1.3×10²¹ cm⁻³ V-doped SiC (polytype 4H, P63mc, C-site dopant fraction 2.78%), periodic dopant array (neutral), hexagonal site, first shell 4 Si, lattice not relaxed for doping (undoped r2SCAN), Cs point group at the site, without SOC by LAK on r²SCAN geometries (remark: not checked against measurements; another form is close in energy, and other methods may prefer it) → calculated mean energy of the third-lowest minority-spin impurity band in the gap (above the valence band edge) 1.93 eV, calculated bottom of the third-lowest minority-spin impurity band in the gap (above the valence band edge) 1.86 eV, calculated top of the third-lowest minority-spin impurity band in the gap (above the valence band edge) 1.99 eV, filling of the third-lowest minority-spin impurity band in the gap 100 %, share on V of the third-lowest minority-spin impurity band in the gap 59 %, share on V's neighbors of the third-lowest minority-spin impurity band in the gap 15 %